DFT results

With rev-vdW-DF2//r2SCAN+rVV10, we obtain for cubic TaN(100) + 20.8 O/nm² (adsorbed on the bare surface) (0.77 nm² cell) (remark: a rebuilt layer, which a real surface needn't reach; r2SCAN+rVV10's magnetism here may be an artefact; the slab may be too thin; the starting surface has a lower form) a work-function difference, modified minus unmodified surface of 1.06 eV.